## freestanding (100)-oriented monoclinic Hf₀.₅Zr₀.₅O₂ (P21/c) thin film with a thickness of 5 cation layers, alternately stacked hafnium and zirconium planes, uncoated
HSE06 on r2SCAN+rVV10 geometries results
remark: not checked against measurements; the k-mesh can miss a band edge
ionization energy of the surface with the higher vacuum level: 8.20 eV
ionisation energy I measured to the lower of the slab's two vacuum levels: 7.95 eV
electron affinity χ on the side with the higher vacuum level: 3.11 eV
E_vac − E_CBM on the side where the vacuum level is lower: 2.85 eV
calculated electronic band gap (counting any surface states): 5.10 eV

## otherwise bare Si(001)-(2×1) strained +3.0% in plane, reaction PH2* → PH* + H* (decomposition of an adsorbed fragment; the group's H moves to a surface Si atom that is two bonds from its site, and its P atom bonds to a surface Si atom that is two bonds from its site) at the two atoms of one dimer (Si-PH2 and Si-H), 2.51 nm² surface cell
transition-state theory on HSE06-D3(BJ)//r2SCAN+rVV10 results
remark: r2SCAN+rVV10 missed its lab check on barriers; a bare dimer is flat rather than buckled in some state; a spin crossing wasn't calculated; on this stretched face a flat dimer may be lower
common logarithm of the rate constant in s⁻¹ for going from the path's initial state over the barrier at 400 °C: 5.9
common logarithm of the rate constant in s⁻¹ for going from the path's initial state over the barrier at 600 °C: 7.4
common logarithm of the rate constant in s⁻¹ for going from the path's initial state over the barrier at 800 °C: 8.3
common logarithm of the rate constant in s⁻¹ for going from the path's initial state over the barrier at 1000 °C: 9.0

## quartz (silica) in P3₂21, Zn substituting for Si, M_tot = 1 μ_B at q = +1, M_tot = 0 μ_B at q = 0, metastable state at q = +1
HISS results
remark: it has rearranged away from the named sites; the same atoms are lower as another defect; one vibration describes it poorly; the carrier changes its orbital on the way; from an extrapolated curve; such barriers missed their lab check, and real ones can be far lower
classical barrier to hole trapping by the defect in charge state 0, from configuration-coordinate curves: 0.00 eV

## platinum (Pt) in Fm-3m, H adatom on the (111) surface, H* on the step hcp site, H–Pt bonds: 1 to the step edge and 2 to the terrace, one adsorbate per 8.3 Å step length, non-reconstructed (332) vicinal slab, 12.8 Å terraces, close-packed B-step with a triangular microfacet
DFT (PBEsol) results
remark: not checked against measurements
E − E(most stable terrace site): 0.04 eV

## AlH₂(N(CH₃)₃) surface species on Ru(0001)
r2SCAN+rVV10//rev-vdW-DF2 results
remark: the same calculation in rev-vdW-DF2 missed its lab check
ΔE_form (ref. Al(s), CH₄(g), NH₃(g), H₂(g)): -1.11 eV

## gaseous (CH3)2CHNCHN
ωB97M-V//ωB97X-D3(BJ) results
remark: not checked against measurements
adiabatic electron affinity Eea: 1.91 eV

## amorphous-phase Hf₂Si₂O₅N₂, reaction Si-N + H2O → Si-OH + H-N of one molecule with one Si-N bond, at one 1.78 Å bond picked for a low transition state and for a low product, with the attacked Si bonded to 3 O and 1 N, and the leaving N to 3 Si at angles of 116° and 120° to the bond
rev-vdW-DF2 on r2SCAN+rVV10 geometries results
remark: not checked against measurements; a learned potential made the glass; the search is unsure in glasses with a metal
ΔE(free molecule + empty glass → pre-reaction complex): -0.25 eV

## Be–Al pair (neutral atoms, isolated), state: lowest found, energy reference: free atoms
scalar-relativistic Hartree-Fock results
remark: not checked against measurements
V(r = 2 Å): 0.308 eV
V(r = 2.2 Å): -0.164 eV

## clean Mo(110) surface, reaction MoCl5 → MoCl4* + Cl* at a full inhibitor layer of butanethiol (bound by BuSH → C4H9S* + ½ H2; 5.9 per nm²), 1.54 nm² supercell, gas pressure 10 Pa
transition-state theory on r2SCAN+rVV10 results
remark: not checked against measurements; each molecule is taken to wait as the bound ion; from a constrained structure, not a true saddle; the adsorbed precursor is ionized, so this holds only at about one per cell; the inhibitors move aside, over an unknown barrier; the top may be a constrained point on the way into the layer; with estimated vibrations
Arrhenius activation energy of the reaction from the adsorbed state at 400 °C: 1.67 eV
log10 of the pre-exponential factor for the reaction from the adsorbed state in s⁻¹ at 400 °C: 12.4
log10 k_fwd (k_fwd in s⁻¹, adsorbed reactant) at 400 °C: -0.1
log10 of the one-way (forward) rate per site in s⁻¹ at 400 °C, with no reverse reaction: -1.0

## monoclinic gallium oxide, N interstitial defect, charge +2, spin 1/2, about C1 symmetry, nucleus: Ga with 6 O at 1.89 to 2.21 Å, 2.78 Å from the atom with the most spin
HSE06 hybrid DFT results
remark: the isotropic part lacks core polarization
⁶⁹Ga principal hyperfine coupling constant (smallest in magnitude): 33.3 MHz
intermediate-magnitude principal value of the ⁶⁹Ga hyperfine tensor: 33.9 MHz
principal value of A(⁶⁹Ga) with the greatest magnitude: 39.6 MHz

## a-InGaZnO₄ at a low density of 5.53 g/cm³, Ga atom (bonded to 4 O; 3.57 Å from the defect) at an O vacancy holding two H (charge +2; as one H on metal and a hydroxyl; the missing O was bonded to 2 In and 2 Zn; nearest metals In at 1.9 Å, In at 2.1 Å, Zn at 2.4 Å, Zn at 3.1 Å and Ga at 3.6 Å)
r2SCAN meta-GGA results
remark: such values missed their lab check; a learned potential made the glass
⁷¹Ga quadrupolar coupling constant C_Q: 13.4 MHz
asymmetry ηQ of the quadrupole coupling tensor: 0.68

## Ruddlesden-Popper Sr₃Ti₂O₇ in which La occupies 2 of the Sr sites and Al occupies 2 of the Ti sites in each 2-formula-unit cell, lowest arrangement found, stress-free, space group Cmcm
HSE06 on r2SCAN+rVV10 geometries results
remark: not checked against measurements
calculated electronic band gap: 4.61 eV

## gas-phase dissociative electron attachment e⁻ + SnCl2(NMe3) → SnCl2⁻ + NMe3
PBE0-D3(BJ)//ωB97X-D3(BJ) results
remark: not checked against measurements
thermodynamic threshold (T = 0 K): -0.47 eV

## bare Mo(110) versus amorphous SiO2 with 4.1 OH per nm², initial uptake of MoOCl4 after the inhibitor 3-hexyne (100 Pa; a full layer wherever it stays), precursor at 10 Pa
transition-state theory on optB88-vdW//r2SCAN+rVV10 (no better than guessing on published processes) results
remark: r2SCAN+rVV10 missed its lab check on sticking probabilities; first steps on ideal surfaces, not a film's selectivity; one patch of a glass that a learned potential made; the limits are for a further step that takes 1 s or no time; the slab has a lower form; this approach missed its lab check on selectivity; uptake on Mo(110) is rough
lower limit of log10 r_uptake(Mo(110)) − log10 r_uptake(SiO₂) at 400 °C: -1.5
lower limit of log10 r_uptake(Mo(110)) − log10 r_uptake(SiO₂) at 550 °C: -3.6
upper limit of log10(R_Mo(110)/R_SiO₂) for uptake at 400 °C: 1.9
upper limit of log10(R_Mo(110)/R_SiO₂) for uptake at 550 °C: 2.4

## A15 Mo3Si in Pm-3n
TASK results
remark: not checked against measurements
spin-summed Fermi surface area: 31.9 Å⁻²
vF (Fermi-surface average): 7.08 ×10⁵ m/s
DOS at EF: 0.416 states/(eV atom)

## elementary step MoF₄* → MoF₃* + F* on Si-terminated MoSi₂(10-11) (hexagonal phase)
harmonic transition-state theory on r2SCAN+rVV10//rev-vdW-DF2 results
remark: the same calculation in rev-vdW-DF2 missed its lab check on barriers; the surface itself rearranges
log10 of the forward rate constant in s⁻¹ at 200 °C: 9.8
log10 of the forward rate constant in s⁻¹ at 300 °C: 10.6
log10 of the forward rate constant in s⁻¹ at 400 °C: 11.1

## aluminum (Al) in Fm-3m, Cu-S complex (substitutional Cu and off-center substitutional S on two Al sites), 2.34 Å pair in a 108-site cell, parent sites 2.82 Å apart, no host atom common to both first shells, S–Al coordination number 4
r2SCAN meta-GGA results
minimum S-Al distance: 2.52 Å
offset Δr(S) from the lattice site: 0.87 Å

## bixbyite indium oxide in Ia-3, Mg substituting for In, charge 0, spin 1/2, on the In site with 6 O at a mean 2.19 Å, about C2 symmetry, nucleus: Mg with 6 O at 2.09 to 2.17 Å, part of the defect, 2.09 Å from the atom with the most spin
PBEsol on HSE06 geometries results
remark: a lower, rearranged state exists
local spin population from Voronoi analysis: -0.005 electrons

## Ge(SiH₃)(OH)₂-SiH₃ + HO₂⁻ reaction in aqueous solution (Ge–Si bond oxidation, SiGe cluster model), 2 more waters included explicitly, 1 mol dm⁻³ etchant, oxidation proceeds stepwise
B3LYP-D4/C-PCM results
remark: this method missed its lab check; another path, with a much lower barrier, may be taken instead; ωB97M-V's barriers for Ge and SiGe are far above those from measured etch rates
free energy rise between the two structures that determine the ωB97M-V barrier (25 °C): 36.0 kJ mol⁻¹

## gas-phase reaction Hf(CH3)2Cp2 + Si(OH)2(OSiH3)2 → Hf(OSi(OH)(OSiH3)2)(CH3)Cp2 + CH4, second reactant: a molecular model of a geminal silanol; surface modeled: silica
ωB97X-D3(BJ) results
ΔS‡ (298 K, 1 bar, singlet path, vs. separated reactants): -229.6 J/(mol K)
zero-point vibrational energy contribution to the enthalpy of activation from separated reactants along the singlet path: 5.0 kJ mol⁻¹

## gas-phase reaction Ag(Me-amd) → Ag + Me-amd, Me-amd: N,N'-dimethylacetamidinato
a collision-limit estimate on ωB97M-V//PBE0-D3(BJ) results
remark: not checked against measurements
log₁₀ of the upper-bound high-pressure-limit rate coefficient in s⁻¹ at 200 °C: -5.6
log₁₀ of the upper-bound high-pressure-limit rate coefficient in s⁻¹ at 300 °C: -1.8
log₁₀ of the upper-bound high-pressure-limit rate coefficient in s⁻¹ at 400 °C: 0.9

## Cu/Cu(100), single adatom at a close-packed step with alternating Cu and Bi edge atoms
RPBE results
remark: the same calculation in r2SCAN+rVV10 missed its lab check on barriers; the adatom is metastable, as it's lower once it enters or rearranges the surface; it may sink or react before it hops; the added element's arrangement is assumed
migration barrier on the upper terrace, by hopping: 0.507 eV
edge-diffusion activation barrier at the lower step edge (hop mechanism): 0.387 eV
barrier for adatom descent by rolling over the step edge, from the upper-edge site: 0.699 eV
Ehrlich–Schwoebel barrier for hopping (step-descent saddle energy minus terrace saddle energy): 0.419 eV
exchange barrier for interlayer transport down the step, measured from the upper-edge site: 0.025 eV
Ehrlich–Schwoebel barrier for exchange (step-descent saddle energy minus terrace saddle energy): -0.255 eV

## amorphous oxide with a metal composition of In:Ga:Zn = 1:1:4, O atom (bonded to 1 In and 3 Zn; 3.02 Å from the defect) at interstitial H (charge -1; as H on metal; nearest metals Zn at 1.7 Å, In at 1.9 Å, Zn at 2.5 Å, In at 2.9 Å and Zn at 3.2 Å)
r2SCAN meta-GGA results
remark: not checked against measurements; a learned potential made the glass; usually not the lowest form at this charge; without the cell's charged background, about 0.2 eV higher per unit of positive charge; with the core hole its sign may differ
initial-state O 1s core-level binding energy shift relative to the O average in the defect-free film: -0.03 eV
change in the atom's initial-state O 1s binding energy on introducing the defect: -0.30 eV

## corundum (alumina), H interstitial defect neighboring N substituting for O, charge +1, spin 1/2, about C1 symmetry, nucleus: H with 1 N at 1.03 Å, part of the defect, 1.03 Å from the atom with the most spin
DD-PBE0 on HSE06 geometries results
¹H Fermi contact coupling: -45.7 MHz
axial component b of the ¹H hyperfine tensor (with A∥ = a + 2b): 25.0 MHz
local spin population from Voronoi analysis: 0.034 electrons

## the gas-phase reaction Pd(hfac)2 + H2 → PdH(hfac) + Hhfac, hfac: hexafluoroacetylacetonato
ωB97M(2)//ωB97M-V results
remark: not checked against measurements; the saddle lies below the separated products; oxidative addition wasn't searched
one-step barrier height in enthalpy at 298 K with respect to the free reactants: 101.0 kJ mol⁻¹

## 3C-gallium phosphide, Sb substituting for Ga, neutral charge state
r2SCAN meta-GGA results
remark: its structure depends on the supercell's size
on-site spring constant k_min of antimony in the most compliant direction: 7.3 eV/Å²
on-site force constant of Sb along the intermediate principal axis: 9.3 eV/Å²
largest eigenvalue of the on-site force-constant matrix of Sb: 9.3 eV/Å²

## the reaction AlH3(N(CH3)3)* → AlH3* + N(CH3)3* on Co(0001)
RPBE//rev-vdW-DF2 results
remark: it probably has a faster way to split; no saddle, and the path may rise further; the top lies below the separated reactants or products
forward barrier on the proposed reaction coordinate, measured from the adsorbed reactant: 1.02 eV
top of the proposed energy profile, with the gas-phase reactant as the zero of energy: -0.68 eV

## CoSi₂(111) (bare, Si-Co-Si termination), reacted SiH3(NiPr2) (split into C6H16NSi (on Co and Si) and H (on Co and Si)), adsorbed at a surface density of 0.91 × 10¹⁴ per cm²
r2SCAN on r2SCAN+rVV10 geometries results
remark: other products may be lower
work function after adsorption: 4.09 eV

## zinc-blende cadmium sulfide, F substituting for S
r2SCAN with HSE06 band edges + a hydrogenic model with r2SCAN's band mass results
remark: not converged with the cell's size; this method missed its lab check
(+1/0) CTL above the VBM: 2.08 eV
(+1/0) CTL below the CBM: 0.03 eV
experimental value: CdS (P63mc): defect level below the conduction band = 35.1 meV (for F, donor, S site), defect level below the conduction band = 35.1 meV, or 0.0351 eV (for F, donor)

## cleavage of the Ge–O bond by HF in water for the Ge(OH)F₂-OGe(OH)₃ cluster model of GeO₂, 3 additional explicit water molecules, 1 M etchant, associative mechanism
r2SCAN-D4/SMD//B3LYP-D4 results
remark: this method missed its lab check
largest free energy barrier at 25 °C measured from the reactants or any preceding on- or off-pathway minimum: 38.6 kJ mol⁻¹
base-10 logarithm of the per-bond Eyring rate in s⁻¹ at 25 °C and an etchant concentration of 1 mol L⁻¹: 6.0

## body-centered cubic tantalum, substitutional Cr
RPBE results
remark: the same calculation in PBEsol missed its lab check
diagonal component of the isotropic elastic dipole tensor, P11 = P22 = P33 (positive for lattice expansion): -7.3 eV

## amorphous In-Ga-Zn oxide (In:Ga:Zn = 2:2:1), Ga atom (bonded to 4 O; 3.17 Å from the defect) at interstitial H (charge -1; as H on metal; nearest metals In at 1.8 Å, In at 1.9 Å, Ga at 2.7 Å, Ga at 3.2 Å and In at 3.4 Å)
r2SCAN meta-GGA results
remark: such values missed their lab check; a learned potential made the glass; usually not the lowest form at this charge
⁷¹Ga quadrupolar coupling constant C_Q: 15.0 MHz
asymmetry ηQ of the quadrupole coupling tensor: 0.77